DFT results

When tetragonal strontium titanium niobium oxide (Sr2TiNbO6) (space group P4/mmm, #123) (under an applied pressure of 2 GPa) is calculated with GGA-PBE, the (V − V_0)/V_0 is -1.135 %. When tetragonal K5NBr2 (space group P4/mmm, #123) (under an applied pressure of 1 GPa) is calculated with GGA-PBE, the (V − V_0)/V_0 is -7.076 %.